gaseous AsH2I, name: iodoarsine by ωB97X-D3(BJ) => central atom–ligand distance d(As–H) 1.517 Å, R_As–I 2.524 Å, H–As–H angle 92 deg, H–As–I interatomic angle 95 deg
gaseous AsH⁺, doublet, cation of: arsenic monohydride by ωB97X-D3(BJ) => R_As–H 1.527 Å